Simulation summary

formula & space group & system & functional & remark & result \\
\hline
diamond-cubic germanium & Fd-3m & C–F defect pair (C(Ge)–F(i)), at the measured lattice, charge -1, C2v symmetry, local vibrational mode: the 2nd highest of 3 & DFT (r2SCAN) & the cell may be too small & vibrational frequency in the harmonic approximation 525 1/cm; harmonic vibrational frequency (64-site supercell, single k-point) 542 1/cm; harmonic LVM frequency (defect carbon as ¹³C instead of ¹²C) 506 1/cm \\
clean Mo(110) & - & band of the Mo-C stretch of CH3 bonded to Mo and Si (mixed with the skeletal bend at Si bonded to three C and three Mo; one mode per cell) at the reacting site before the step F* + SiMe3* → SiMe3F (earlier: SiMe3F dissociates at its bond to F), in-plane cell area of 1.1 nm² & DFT (PBEsol) & such values missed their lab check in r2SCAN+rVV10 & vibrational frequency in the harmonic approximation 332 1/cm \\
α-Al2O3(0001) (hydroxylated, bridging OH: 15.3 nm⁻²) & - & band of the bend of OH bonded to two Al and Hf (the lower in wavenumber of 2 such; 2 modes per cell) at the reacting site after the step O-H* + HfBr4 → O-HfBr3* + HBr, in-plane cell area of 1.4 nm² & rev-vdW-DF2 & such values missed their lab check in r2SCAN+rVV10; the product may have lower forms & intensity-weighted band centre (harmonic) 840 1/cm \\
Si(100)-(2×1), with one H on each dimer atom & - & band of the C-C stretch of CH3 bonded to C (mixed with the rock of CH3 bonded to C; the higher in wavenumber of 2 such; one mode per cell) at the reacting site after the step Si-H* + Ru(EtCp)(dmpd) → Si-Ru(EtCp)* + Hdmpd (dmpd = 2,4-dimethylpentadienyl), 1.2 nm² cell & DFT (PBEsol) & the product may have lower forms & vibrational frequency in the harmonic approximation 1053 1/cm \\
α-cristobalite SiO2(101) with a single-silanol density of 4.9 nm⁻² & - & band of the torsion of OH bonded to Hf (one mode per cell) at the reacting site after the step O-HfCl(OH)2* + H2O → O-Hf(OH)3* + HCl (earlier: HfCl4 binds at O-H and loses Cl as HCl, then H2O replaces the grafted group's Cl with OH, releasing HCl (twice)), in-plane cell area of 1.6 nm² & r²SCAN+rVV10 & such values missed their lab check in r2SCAN+rVV10; the product may have lower forms; less sure, as it couples to atoms that were held & vibrational frequency in the harmonic approximation 448 1/cm; harmonic vibrational frequency upon H-to-D isotopic substitution 344 1/cm \\
CuAu-I ordered GaInAs2 & P-4m2 & Zn–H defect pair (Zn(Ga)–H(i)), In and Ga in alternate (001) planes (the real alloy is mostly random), charge 0, Cs symmetry, local vibrational mode: the 2nd highest of 3, a bend or wag of H across its bond to As & HSE06 at r²SCAN's lattice & - & harmonic vibrational frequency (64-site supercell, single k-point) 486 1/cm \\
bare β-Ga2O3(010) & - & band of the umbrella of CH3 bonded to N (mixed with the antisymmetric deformation of CH3 bonded to Si; 2 modes per cell) at the reacting site after the step SiMe3(NMe2) → SiMe3* + NMe2*, 1.4 nm² cell & rev-vdW-DF2 & such values missed their lab check in r2SCAN+rVV10; the product may have lower forms & intensity-weighted band centre (harmonic) 1417 1/cm \\
clean Ir(111) & - & band of the in-plane vibration of H bonded to three Ir (the 3rd highest in wavenumber of 3 such; one mode per cell) at the reacting site after the step SiH3* → SiH2* + H* (earlier: SiH4 dissociates at its bond to H), in-plane cell area of 1.0 nm² & rev-vdW-DF2 & such values missed their lab check in r2SCAN+rVV10; one H had left the Si atom beforehand, which the equation doesn't show; the product may have lower forms & vibrational frequency in the harmonic approximation 341 1/cm \\
wurtzite AlN & P63mc & interstitial N next to interstitial N, charge +1, C1 symmetry, local vibrational mode: the 3rd highest of 3, shared by the defect's N and N & RPBE at r²SCAN's lattice & - & vibrational frequency in the harmonic approximation 1089 1/cm \\
2H-molybdenum disulfide & P63/mmc & C–Ti defect pair (C(S)–Ti(Mo)), 2H polytype, at the measured lattice, charge 0, Cs symmetry, local vibrational mode: the 2nd highest of 3 & hybrid DFT (HSE06) & - & vibrational frequency in the harmonic approximation 592 1/cm \\
HfO2 (hafnium oxide) & Pca21 & Ta–H defect pair (Ta(Hf)–H(i)), charge -1, C1 symmetry, local vibrational mode: the 2nd highest of 3 & HSE06 at r²SCAN's lattice & - & vibrational frequency in the harmonic approximation 1477 1/cm \\
Ru(0001), with a quarter layer of O in hcp hollows (2×2) & - & band of the antisymmetric deformation of CH3 bonded to N (the lower in wavenumber of 2 such; one mode per cell) at the reacting site after the step Ti(NMe2)4 → Ti(NMe2)3* + NMe2*, in-plane cell area of 1.0 nm² & DFT (PBEsol) & such values missed their lab check in r2SCAN+rVV10; the product may have lower forms & vibrational frequency in the harmonic approximation 1271 1/cm \\
cubic Y2O3 & Ia-3 & Al on Y's site next to interstitial O, charge +2, C1 symmetry, local vibrational mode: the 2nd highest of 3 & RPBE at r²SCAN's lattice & its lab check passed, but had no case like this & vibrational frequency in the harmonic approximation 641 1/cm \\
β-Si3N4(0001) with 6.0 NH2 and 6.0 NH per nm² & - & band of the bend of NH bonded to two Si (the highest in wavenumber of 4 such; one mode per cell) at the reacting site after the step N-H* + SiCl4 → N-SiCl3* + HCl, 1.5 nm² cell & rev-vdW-DF2 & such values missed their lab check in r2SCAN+rVV10; the product may have lower forms & vibrational frequency in the harmonic approximation 1259 1/cm \\
hexagonal gallium nitride & - & B–Be defect pair (B(Ga)–Be(i)), charge +2, Cs symmetry, local vibrational mode: the highest of 13, mainly a stretch of N-B & RPBE at r²SCAN's lattice & - & vibrational frequency in the harmonic approximation 1131 1/cm \\
bixbyite indium oxide & - & F–Si defect pair (F(O)–Si(In)), charge +2, C1 symmetry, local vibrational mode: the 2nd highest of 5 & HSE06 at r²SCAN's lattice & its lab check passed, but had no case like this & vibrational frequency in the harmonic approximation 770 1/cm \\
zinc-blende InP & F-43m & N on P's site next to interstitial H, charge +1, C3v symmetry, local vibrational mode: the 3rd highest of 4, 2-fold degenerate & DFT (r2SCAN) & - & vibrational frequency in the harmonic approximation 415 1/cm; harmonic vibrational frequency (64-site supercell, single k-point) 425 1/cm; ω_harm (defect H → D) 396 1/cm; harmonic wavenumber after ¹⁴N → ¹⁵N isotopic substitution at the defect N atom 403 1/cm \\
a-InGaZnO4, bare surface & - & band of the antisymmetric C-H stretch of CH3 bonded to Al (2 modes per cell) at the reacting site after the step AlMe2* → AlMe* + Me* (earlier: AlMe3 monomer dissociates at its bond to Me), in-plane cell area of 1.2 nm² & rev-vdW-DF2 & such values missed their lab check in r2SCAN+rVV10; one small patch, and a learned potential made the glass; the product may have lower forms & intensity-weighted band centre (harmonic) 3011 1/cm \\
C-type scandium oxide & - & H–H defect pair (H(i)–H(i)), charge 0, C1 symmetry, local vibrational mode: the 2nd highest of 4, a rattling of H2 mixed with its rotation, which is far from harmonic & DFT (r2SCAN) & the structure may be metastable in r2SCAN & vibrational frequency in the harmonic approximation 1094 1/cm; harmonic vibrational frequency of the doubly deuterated defect (both H → D) 784 1/cm \\
monoclinic zirconia & P21/c & N–Y defect pair (N(O)–Y(Zr)), charge +4, at a 3-fold site of O, C1 symmetry, local vibrational mode: the 3rd highest of 3 & RPBE at r²SCAN's lattice & its lab check passed, but had no case like this; the structure may be metastable in r2SCAN & vibrational frequency in the harmonic approximation 872 1/cm \\
W(110)-(2×1)-O with O in threefold hollows at half-monolayer coverage & - & band of the skeletal bend at N bonded to two C and two W (mixed with the antisymmetric W-N stretch of N bonded to two C and two W; the lower in wavenumber of 2 such; one mode per cell) at the reacting site after the step SiMe3(NMe2) → SiMe3* + NMe2*, in-plane cell area of 1.1 nm² & rev-vdW-DF2 & such values missed their lab check in r2SCAN+rVV10; the product may have lower forms & vibrational frequency in the harmonic approximation 449 1/cm \\
MgO (magnesium oxide) & Fm-3m & B–Ga defect pair (B(Mg)–Ga(Mg)), charge 0, Cs symmetry, local vibrational mode: the highest of 3, an asymmetric O-B-O stretch & RPBE at r²SCAN's lattice & its lab check passed, but had no case like this & vibrational frequency in the harmonic approximation 1247 1/cm \\
fluorite calcium fluoride & - & Y–H defect pair (Y(Ca)–H(i)), charge 0, C4v symmetry, local vibrational mode: the 3rd highest of 3, mostly of atoms other than the defect's H & RPBE at r²SCAN's lattice & may lie within the host's longitudinal optical band & vibrational frequency in the harmonic approximation 453 1/cm \\
bare Rh(111) & - & band of the antisymmetric Ti-Cl stretch of Cl bonded to Rh and Ti (one mode per cell) at the reacting site after the step TiCl4 → TiCl3* + Cl*, 1.0 nm² cell & r²SCAN+rVV10 & such values missed their lab check in r2SCAN+rVV10; the product may have lower forms & vibrational frequency in the harmonic approximation 361 1/cm \\
α-quartz germanium dioxide & - & Ge-site Si (Si(Ge)), charge 0, C2 symmetry, local vibrational mode: the 2nd highest of 10 & RPBE at r²SCAN's lattice & its lab check passed, but had no case like this; may lie within the host's longitudinal optical band & vibrational frequency in the harmonic approximation 966 1/cm \\